DFT results

According to r2SCAN+rVV10, the ligand transfer F* + In(CH3)3 → CH3* + InF(CH3)2, which hands CH3 to a top Si atom (originally bonded to 3 O and 1 F) on F-covered amorphous SiO₂ (4.1 F atoms/nm²) (periodic surface cell, 1.45 nm² in area) (remark: one patch of a glass that a learned potential made; the surface is metastable, as it has a lower form) has a C-Si distance at the transition state (a bond that the reaction forms) of 2.29 Å, a In-F distance at the transition state (a bond that the reaction forms) of 3.24 Å, a In-C distance at the transition state (a bond that the reaction breaks) of 2.35 Å, a F-Si distance at the transition state (a bond that the reaction breaks) of 1.60 Å and a lower bound on the transition state's imaginary frequency of 159 cm-1.